Calculated properties

trigonal KTlTiF6 (space group P3m1) was studied in SevenNet-0 (machine-learned potential), where its shear modulus (VRH average) equals 8.07 GPa, its aggregate Young's modulus Y (VRH) equals 21.80 GPa, its frequency of the highest optical mode at Γ in the computed cell equals 564.7 cm⁻¹, its alloy formation enthalpy from the P-3m1 parent compounds K2TiF6 and Tl2TiF6 equals 1.968 meV per atom, its ν_H equals 0.351 and its polycrystalline longitudinal sound velocity equals 2.801 km s⁻¹.

An ultrathin sheet of alpha-molybdenum trioxide (1-layer-thick film) was studied in PBE0@PBE, where its ionisation energy equals 10.0 eV. Experimentally, MoO3 (Pnma) has an ionisation energy of 9.5 eV.